First-principles data

DFT-r2SCAN gives the 119Sn Mössbauer spectrum of Zr2Cu2SnSiAs2 in P-4m2 an isomer shift (IS) at the Sn site relative to CaSnO3 or SnO2 of 1.71 mm/s, a nuclear quadrupole splitting of Sn of 1.62 mm/s, an electric field gradient Vzz at Sn of -19.6 ×10²¹ V/m² and an EFG asymmetry parameter η at the Sn site of 0.00.
DFT-r2SCAN gives Mg4TiIn5 in P4/mmm an E_f of -0.14 eV atom⁻¹.
r2SCAN+U+rVV10 predicts that FeSrKBr5 in #15 has a net magnetic moment μ of 0.00 Bohr magnetons per atom.
r2SCAN+rVV10 gives Ag2SbTe2Se in #36 a K0 of 20 GPa.
DFT-r2SCAN gives In2ZrHf in #123 an electric field gradient Vzz at Hf of 14.5 ×10²¹ V/m², an EFG asymmetry parameter η at the Hf site of 0.00, a magnitude of e²qQ/h at the Hf site of 1181 MHz, a highest Hf NQR frequency of 253 MHz, an electric field gradient Vzz at Zr of 5.61 ×10²¹ V/m² and an EFG asymmetry parameter η at the Zr site of 0.00.
DFT-r2SCAN gives PtLa2LiO6 in #14 an E_f of -2.47 eV atom⁻¹.
r2SCAN+U gives Rb3SrCe2O6 in C2/m a computed band gap Eg of the nonmetallic spin channel of 4.12 eV.
r2SCAN+rVV10 predicts that C14H12N2O in P-1 has an energy separation ΔE to the next valence band of 0.02 eV.
r2SCAN+rVV10 gives RbCsSeS in #156 a volume per atom of 38.3 Å3/atom.
DFT-r2SCAN predicts that Mo4W5Nb in #123 (remark: metallic, and in good metals electrons carry most of the heat) has a ratio of bulk modulus to shear modulus of 2.15, a longitudinal elastic wave velocity (vl) of 5.65 km s⁻¹, a transverse acoustic velocity of 3.03 km s⁻¹, a mean sound speed of 3.38 km s⁻¹, a characteristic Debye temperature Θ of 399 K and a κ_min of 1.0 W/(m·K).
r2SCAN+rVV10 predicts that NpKH2Br8 in #2 has a magnitude of e²qQ/h at the H site of 0.114 MHz and a highest H NQR frequency of 0.086 MHz.
DFT-r2SCAN gives PdTi2N in #194 a reflectance at 450 nm of 51 %, a reflectance at 550 nm of 48 %, a reflectance at 633 nm of 60 % and a reflectance at 650 nm of 61 %.
r2SCAN+rVV10 gives C12H17ClO3 in P-1 a mean C Bader volume of 7.6 Å³, a mean H Bader volume of 6.1 Å³, a mean O Bader volume of 16.8 Å³ and a mean Cl Bader volume of 30.7 Å³.
DFT-r2SCAN gives Ga2CoLa4 in #11 a distance between the nearest lanthanum and cobalt atoms of 2.38 Å, a distance between the nearest cobalt and gallium atoms of 2.45 Å and a Ga–Ga nearest-neighbor distance of 2.96 Å.
r2SCAN+rVV10 predicts that C24H16Cl4Hg2N6 in #2 has a number of electrons in occupied 1s states per H atom of 0.7, an occupied H 1s band center relative to the valence band maximum of -5.72 eV, a number of electrons in occupied 3p states per Cl atom of 5.6 and an occupied Cl 3p band center relative to the valence band maximum of -1.33 eV.
DFT-r2SCAN predicts that Au2Pd5Mg in #139 has a color coordinate L* of 81, a CIE a* of 2, a CIE 1976 b* coordinate of 7 and a CIE 1976 a,b chroma of 7.